Calculated properties

compound & symmetry & functional & result \\
\hline
Y$_6$InGe$_2$Se$_3$ & C2/m, No. 12 & r²SCAN+rVV10 & mean Bader charge (Y) 1.71 e; mean Bader charge (In) -1.60 e; mean Bader charge (Ge) -2.06 e; mean Bader charge (Se) -1.50 e \\
MnSn2Te3 & Pnma & r²SCAN+rVV10 & mean Bader charge (Mn) 0.90 e; mean Bader charge (Sn) 0.69 e; mean Bader charge (Te) -0.76 e \\
Pu$_3$PN$_3$ & R-3, No. 148 & r2SCAN & mean Bader charge (Pu) 1.92 e; mean Bader charge (P) -1.35 e; mean Bader charge (N) -1.47 e \\
Rb$_3$La$_2$InO$_6$ & C2/m, No. 12 & r2SCAN & mean Bader charge (Rb) 0.81 e; mean Bader charge (La) 2.07 e; mean Bader charge (In) 1.85 e; mean Bader charge (O) -1.40 e \\
VPt$_{12}$Sn$_3$ & P4/mmm, No. 123 & r2SCAN & mean Bader charge (V) 1.45 e; mean Bader charge (Pt) -0.43 e; mean Bader charge (Sn) 1.23 e \\
Fe$_4$Ni$_{15}$Pt & P4/mmm, No. 123 & r2SCAN & mean Bader charge (Fe) 0.52 e; mean Bader charge (Ni) -0.09 e; mean Bader charge (Pt) -0.68 e \\
Mg$_8$Au$_2$Ga & C2/m, No. 12 & r2SCAN & mean Bader charge (Mg) 1.44 e; mean Bader charge (Au) -4.08 e; mean Bader charge (Ga) -3.34 e \\
ScZr$_2$Ru$_5$Si$_2$ & P4/mbm, No. 127 & r2SCAN & mean Bader charge (Sc) 1.52 e; mean Bader charge (Zr) 1.72 e; mean Bader charge (Ru) -1.27 e; mean Bader charge (Si) 0.71 e \\
Ni$_3$PdN & Cmmm, No. 65 & r2SCAN & mean Bader charge (Ni) 0.51 e; mean Bader charge (Pd) -0.35 e; mean Bader charge (N) -1.17 e \\
CsNaCoI$_4$ & P2$_1$/m, No. 11 & r²SCAN+U+rVV10 & mean Bader charge (Cs) 0.83 e; mean Bader charge (Na) 0.88 e; mean Bader charge (Co) 0.87 e; mean Bader charge (I) -0.65 e \\
BaMg$_2$Ge & P4/nmm, No. 129 & r2SCAN & mean Bader charge (Ba) 1.10 e; mean Bader charge (Mg) 0.79 e; mean Bader charge (Ge) -2.69 e \\
Y$_8$PTe$_4$S$_3$ & R-3m, No. 166 & r²SCAN+rVV10 & mean Bader charge (Y) 1.68 e; mean Bader charge (P) -2.25 e; mean Bader charge (Te) -1.43 e; mean Bader charge (S) -1.82 e \\
Zr$_{12}$TaIn$_3$ & P4/mmm, No. 123 & r2SCAN & mean Bader charge (Zr) 0.52 e; mean Bader charge (Ta) -1.80 e; mean Bader charge (In) -1.50 e \\
Mg$_2$RhAu$_5$ & Pbam, No. 55 & r2SCAN & mean Bader charge (Mg) 1.64 e; mean Bader charge (Rh) -0.46 e; mean Bader charge (Au) -0.56 e \\
CrAuAl$_2$ & P4/mmm, No. 123 & r2SCAN & mean Bader charge (Cr) 0.35 e; mean Bader charge (Au) -2.51 e; mean Bader charge (Al) 1.08 e \\
MgHf$_2$C & R-3m, No. 166 & r2SCAN & mean Bader charge (Mg) 1.04 e; mean Bader charge (Hf) 0.64 e; mean Bader charge (C) -2.32 e \\
Co2OF3 & C2/m & r²SCAN+U & mean Bader charge (Co) 1.68 e; mean Bader charge (O) -1.07 e; mean Bader charge (F) -0.76 e \\
(VO)$_3$(AsO$_4$)$_2$·2H$_2$O & P-1, No. 2 & r²SCAN+U & mean Bader charge (V) 2.23 e; mean Bader charge (H) 0.64 e; mean Bader charge (As) 2.87 e; mean Bader charge (O) -1.15 e \\
ordered Ga$_{0.8}$Al$_{0.2}$Sb & R3m, No. 160 & r²SCAN+rVV10 & mean Bader charge (Ga) 0.37 e; mean Bader charge (Al) 1.81 e; mean Bader charge (Sb) -0.66 e \\
Ca$_3$Au$_2$Si$_4$ & C2/m, No. 12 & r2SCAN & mean Bader charge (Ca) 1.44 e; mean Bader charge (Au) -1.53 e; mean Bader charge (Si) -0.31 e \\
Pd3In2 & P63/mmc & r2SCAN & mean Bader charge (Pd) -0.46 e; mean Bader charge (In) 0.68 e \\
PtGa & P6$_3$/mmc, No. 194 & r2SCAN & mean Bader charge (Pt) -0.82 e; mean Bader charge (Ga) 0.82 e \\
C$_{10}$H$_{11}$Cl$_4$CuN$_3$ & P-1, No. 2 & r²SCAN+rVV10 & mean Bader charge (Cu) 0.97 e; mean Bader charge (C) 0.31 e; mean Bader charge (N) -1.35 e; mean Bader charge (H) 0.23 e; mean Bader charge (Cl) -0.64 e \\
Rb2Sc2PaTe6 & C2/m & r²SCAN+rVV10 & mean Bader charge (Rb) 0.79 e; mean Bader charge (Sc) 1.71 e; mean Bader charge (Pa) 1.92 e; mean Bader charge (Te) -1.16 e \\